{"compound": "K0.5Na0.5TaO3/BiGa0.5Sc0.5O3 heterojunction grown on SrTiO3(001)", "method": "a dielectric-dependent hybrid + spin-orbit coupling", "hole barrier from the first layer into the second [eV]": -0.942, "computed first layer's gap [eV]": 4.009, "computed second layer's gap [eV]": 3.363}
{"compound": "I-42d CuAlTe2(110) on I-42d CdSnAs2(110)", "method": "r2SCAN+rVV10", "work of separation [J/m²]": 1.22, "shortest distance across [Å]": 2.35, "interface dipole [eV]": 0.04}
{"compound": "hexagonal Pt2Ge(10-10) on a rhombohedral BaNiF6(10-10) substrate", "method": "r2SCAN+rVV10", "remark": "this method failed a lab check: work of separation", "work of separation [J/m²]": 0.98}
{"compound": "amorphous Ta0.7Ti0.3O2.35 on GaN", "method": "r2SCAN with hybrid band edges", "remark": "a learned potential made the glass; this method failed a lab check: barrier for electrons", "electron barrier [eV]": 0.98}